Simulation summary

1. the reaction HI* → H* + I* on Al/Ni-terminated NiAl(110) precovered with 4.3 I per nm², 0.94 nm² cell: RPBE//rev-vdW-DF2 (remark: any barrier to entering the layer is left out) energy of the activated complex relative to the reactant in the gas phase 0.42 eV
2. reaction Rh(cod)(Cp)* → Rh(cyclo[CCHCHCHCH])(cod)* + H* on Rh(111) precovered with 10.2 H per nm², 1.57 nm² cell, cod: 1,5-cyclooctadiene: RPBE//rev-vdW-DF2 (remark: the barrier may be too high, as the path starts above the reactants' lowest state; any barrier to entering the layer is left out) energy of the activated complex relative to the reactant in the gas phase 0.94 eV
3. the reaction Al(EtCp)I2* → AlI2* + (EtCp)* on Al/Co-terminated CoAl(110): optB88-vdW//rev-vdW-DF2 (remark: the same calculation in rev-vdW-DF2 missed its lab check; the program warned about an electronic state; the barrier may be far too high, as the path may not begin at the reactant's lowest pose) energy of the activated complex relative to the reactant in the gas phase -2.46 eV
4. breakdown of (CH₃)₂NNH₂* into N(CH₃)₂* and NH₂* on an Ir(111) surface carrying a preadsorbed F layer of 9.7 atoms per nm², in-plane cell area 1.03 nm²: rev-vdW-DF2 (remark: this method missed its lab check on clean surfaces' barriers; the barrier may be too low, as DFT didn't follow the whole path; any barrier to entering the layer is left out) energy of the activated complex relative to the reactant in the gas phase -2.98 eV
5. Ti(C₆H₆)₂* → Ti(C₆H₆)* + C₆H₆* on the Al-terminated γ-TiAl (110) surface: RPBE//rev-vdW-DF2 (remark: may include the slab's own magnetism; the saddle is mainly another motion than the bond's breaking) energy of the activated complex relative to the reactant in the gas phase 1.42 eV
6. reaction Ru(PhEt)(chd)* → Ru(cyclo[CH2CHCHCHCHCH])(PhEt)* + H* on Ru(0001) precovered with 0.6 PhEt per nm², 1.59 nm² cell, PhEt: ethylbenzene, chd: 1,3-cyclohexadiene: rev-vdW-DF2 (remark: this method missed its lab check on clean surfaces' barriers; any barrier to entering the layer is left out) energy of the activated complex relative to the reactant in the gas phase -0.61 eV
7. the reaction cyclo[CH2CH2CH2CH2CH2CH2]* → cyclo[CH2CH2CH2CH2CH2CH]* + H* on Al-terminated Al3Ti(110): RPBE//rev-vdW-DF2 energy of the activated complex relative to the reactant in the gas phase 2.11 eV
8. the reaction SiH3OC(CH3)(CHC(CH3)(O))* → SiH2OC(CH3)(CHC(CH3)(O))* + H* on Co/Si-terminated CoSi2(110): r2SCAN+rVV10//rev-vdW-DF2 (remark: the same calculation in rev-vdW-DF2 missed its lab check; it probably has a faster way to split) energy of the activated complex relative to the reactant in the gas phase -1.85 eV
9. the reaction SiH2Cl2* → SiHCl2* + H* on Si-terminated C54-TiSi2(111) precovered with 8.8 Br per nm², 1.36 nm² cell: r2SCAN+rVV10//rev-vdW-DF2 (remark: the same calculation in rev-vdW-DF2 missed its lab check on clean surfaces' barriers; the layer has a lower arrangement that the search missed; the surface itself rearranges; counts from the reactant's rearranged layer; the top may be too high, as its layer is in a higher form than the reactant's; the search may have missed a lower arrangement of the layer; may include a further rebuilding of the surface; the layer is metastable) energy of the activated complex relative to the reactant in the gas phase 1.77 eV
10. reaction Mo(C6H6)2* → Mo(cyclo[CCHCHCHCHCH])(C6H6)* + H* on Mo(110) precovered with 11.4 H per nm², in-plane cell area 1.75 nm²: r2SCAN+rVV10//rev-vdW-DF2 (remark: the same calculation in rev-vdW-DF2 missed its lab check on clean surfaces' barriers; the barrier may be too high, as the path starts above the reactants' lowest state; any barrier to entering the layer is left out) energy of the activated complex relative to the reactant in the gas phase -1.12 eV
11. decomposition SiH₃F* → SiH₃* + F* over Si-terminated PtSi(011), indexed with b < a < c: RPBE//rev-vdW-DF2 energy of the activated complex relative to the reactant in the gas phase 0.93 eV
12. reaction Cu(acac)2* → Cu(acac)* + acac* on Al-terminated θ-CuAl2(001) precovered with 21.9 Cu per nm², 1.83 nm² cell, acac: acetylacetonate: optB88-vdW//rev-vdW-DF2 (remark: the same calculation in rev-vdW-DF2 missed its lab check on clean surfaces' barriers; the barrier may be far too high, as the path may not begin at the reactant's lowest pose; the surface itself rearranges; counts from the reactant's rearranged layer; the layer is metastable) energy of the activated complex relative to the reactant in the gas phase -3.32 eV
13. surface reaction AlH(CH₃)₂_ads → AlH(CH₃)_ads + CH₃_ads at the Al/Rh-terminated (110) surface of RhAl: rev-vdW-DF2 (remark: this method missed its lab check; only an estimate, as no saddle converged) energy of the activated complex relative to the reactant in the gas phase -2.19 eV
14. reaction Al(CH3CH(CH2)CH3)3* → Al(CH3CH(CH2)CH3)2* + CH3CH(CH2)CH3* on Al-terminated Al3Ta(110): RPBE//rev-vdW-DF2 energy of the activated complex relative to the reactant in the gas phase 0.52 eV
15. reaction Al(C2H5)2(acac)* → Al(C2H5)(acac)* + C2H5* on Al/Ir-terminated IrAl(110), acac: acetylacetonate: optB88-vdW//rev-vdW-DF2 (remark: the same calculation in rev-vdW-DF2 missed its lab check) energy of the activated complex relative to the reactant in the gas phase -1.47 eV
16. the reaction Si3H8* → SiH3SiH2SiH2* + H* on Ni-terminated δ-Ni2Si(100) (axes b < a < c): optB88-vdW//rev-vdW-DF2 (remark: the same calculation in rev-vdW-DF2 missed its lab check; the barrier may be too low, as DFT didn't follow the whole path; it probably has a faster way to split) energy of the activated complex relative to the reactant in the gas phase -3.18 eV
17. the reaction SiI3N(C(CH3)(NCH(CH3)2))(CH(CH3)2)* → SiI2N(C(CH3)(NCH(CH3)2))(CH(CH3)2)* + I* on Co/Si-terminated CoSi(100): optB88-vdW//rev-vdW-DF2 (remark: the same calculation in rev-vdW-DF2 missed its lab check; only an estimate, as no saddle converged) energy of the activated complex relative to the reactant in the gas phase -2.52 eV
18. reaction C6H6* → cyclo[CCHCHCHCHCH]* + H* on Si-terminated tetragonal MoSi2(112) precovered with 16.9 Si per nm², in-plane cell area 1.24 nm²: r2SCAN+rVV10//rev-vdW-DF2 (remark: the same calculation in rev-vdW-DF2 missed its lab check on clean surfaces' barriers; the layer has a lower arrangement that the search missed; the surface itself rearranges; counts from the reactant's rearranged layer; the top may be too high, as its layer is in a higher form than the reactant's) energy of the activated complex relative to the reactant in the gas phase 0.47 eV, change in transition-state energy from the clean surface, with both energies relative to the gas 0.06 eV
19. surface reaction NCCHO_ads → HCO_ads + CN_ads over Cu(111): RPBE//rev-vdW-DF2 energy of the activated complex relative to the reactant in the gas phase 1.11 eV
20. surface reaction Al(CH₃)₂Cl_ads → Al(CH₃)Cl_ads + CH₃_ads over Co(0001): rev-vdW-DF2 (remark: this method missed its lab check; it probably has a faster way to split; only an estimate, as no saddle converged; a reactant or product has no intact minimum) energy of the activated complex relative to the reactant in the gas phase -0.17 eV
21. surface reaction SiCl₃CH₃(a) → CH₃(a) + SiCl₃(a) on ZrSi₂(021) terminated by Si (cell with c < a < b): RPBE//rev-vdW-DF2 energy of the activated complex relative to the reactant in the gas phase 2.42 eV
22. CH₃CH(CH₃)CH₃* decomposition to CH₃C(CH₃)CH₃* + H* over Mo/N-terminated β-Mo₂N(001): RPBE//rev-vdW-DF2 energy of the activated complex relative to the reactant in the gas phase 1.48 eV
23. splitting of chemisorbed SiCl₃CH₃ into adsorbed SiCl₂CH₃ and a chlorine adatom on Si-terminated NiSi₂(111): RPBE//rev-vdW-DF2 energy of the activated complex relative to the reactant in the gas phase 1.33 eV
24. SiCl₃N(C(CH₃)(NCH₃))(CH₃)* → Me-amd* + SiCl₃* on Si-terminated IrSi(011) (b < a < c), Me-amd: N,N'-dimethylacetamidinate: rev-vdW-DF2 (remark: this method missed its lab check; only an estimate, as no saddle converged) energy of the activated complex relative to the reactant in the gas phase -0.74 eV